When La4O3N in No. 65 is calculated with r²SCAN, the Drude plasma frequency is 5.32 eV, the rms Fermi velocity ⟨v_F²⟩^(1/2) is 7.16 ×10⁵ m/s, the ρ0 × λ is 13.0 ×10⁻¹⁶ Ω m², the smallest principal plasma frequency is 5.11 eV, the maximum Drude plasma frequency is 5.54 eV and the ρ × λ (best axis) is 12.3 ×10⁻¹⁶ Ω m².

When RhAgK2Br6 in No. 164 is calculated with r2SCAN+rVV10, the Bader volume averaged over K sites is 22.9 Å3, the Bader volume averaged over Ag sites is 20.1 Å3, the Bader volume averaged over Rh sites is 14.4 Å3 and the Bader volume averaged over Br sites is 35.1 Å3.

We ran r2SCAN+U on FeRaAtO6 in No. 149 and found that its 3d-projected electron count per Fe site in the occupied bands is 5.6, its centroid of the occupied Fe 3d PDOS (E_VBM = 0) is -5.47 eV, its 6p-projected electron count per At site in the occupied bands is 1.5, its centroid of the occupied At 6p PDOS (E_VBM = 0) is -5.52 eV, its 2p-projected electron count per O site in the occupied bands is 5.0 and its centroid of the occupied O 2p PDOS (E_VBM = 0) is -2.32 eV.

When CaCuF5 in C2/c is calculated with r²SCAN, the Cu NQCC (absolute value) is 37.0 MHz and the highest nuclear quadrupole resonance frequency of copper is 20.8 MHz.

We ran r²SCAN on Ga4Au3Sr2Si2 in No. 65 and found that its real part ε1 of the complex permittivity for 633 nm light is -2.8 and its dielectric loss factor ε″ at 633 nm wavelength is 15.

When Ga3RhTa2 in No. 194 is calculated with r²SCAN, the 4p-projected electron count per Ga site in the occupied bands is 2.3 and the occupied Ga 4p band centre relative to EF is -4.31 eV.

We ran r²SCAN on PdNi6Fe in No. 187 and found that its magnetic moment per atom is 0.99 μ_B/atom.

We ran r²SCAN on Zn2Na3O4 in No. 58 and found that its Zn–O nearest-neighbor distance is 1.94 Å and its Na–O nearest-neighbor distance is 2.31 Å.